DFT results

Q: What does BEEF-vdW give for a (010)-oriented surface of ordered Ga0.5Al0.5BP2 (space group Cm, #8) (film 3.5 angstroms in thickness) (remark: doubtful: it includes the strain energy of another functional's geometry)?
A: The γ_surf is 0.7 J/m^2.